Computed values

crystal, symmetry, functional, mean atomic volume [Å^3/atom]
In8Al2N8BiSb, Pm, DFT-PBEsol, 17.8
V5CoSi2, "P-4m2, No. 115", DFT (r2SCAN), 12.3